CSi5N8 (F-43m) by DFT-PBEsol (remark: without LO-TO splitting) -> ω_max(Γ) 1049 cm-1
Cu3Ni (Pm-3m) by PET-OMat-S (machine-learned potential) -> mean atomic volume 11.5 Å³ per atom
SiC (P-6m2), +2.4% biaxial strain in the (0001) plane by rev-vdW-DF2 -> CBM effective mass 0.36 m_e; vs observed: unstrained SiC (6H, P63mc): electron mass = 0.69 m_e
SnGeHf2O8 (Cmm2) by DFT (r2SCAN) -> calculated lowest direct bandgap 2.854 eV
CuBiH4 (Cmmm), at 4 GPa by PBE+D3(BJ) -> density of electronic states g(E) within roughly 0.2 eV on either side of the Fermi level 0.227 states/eV per atom
NaLa2FeO6 (R-3) by PBE0 -> magnetization M 0.30 μB/atom
GePbCSn (R3m) by DFT (LDA) -> density of electronic states g(E) within roughly 0.2 eV on either side of the Fermi level 0.429 states/eV per atom
SnSiS2Se2 (P2/m) by PBE+D3(BJ) (remark: without LO-TO splitting) -> ω_max(Γ) 424 cm-1
LuRu2Si2 (I4/mmm), on the lattice of LaRu2Si2 by DFT (r2SCAN) -> calculated E_gap 0.00 eV
ZrTi2MoN4 (R3m) by PET-MAD-S 1.6 (machine-learned potential) -> E_f -1.51 eV atom⁻¹
CaSrHfTiO6 (Pmm2) by LDA+U -> calculated lowest direct bandgap 3.135 eV
rock-salt TiC (Fm-3m) by DFT (r2SCAN) -> VRH Poisson's ratio 0.203, longitudinal acoustic velocity (polycrystalline average) 10.33 km/s, transverse wave speed cT in a polycrystalline solid 6.301 km/s, elastic-constant Debye temperature TD 956.4 K; vs observed: Poisson's ratio = 0.1908, longitudinal speed of sound = 10.03 km/s (298 K), transverse speed of sound = 6.1 km/s (ceramic, 96% dense, pulse-echo ultrasonic), Debye temperature = 841 K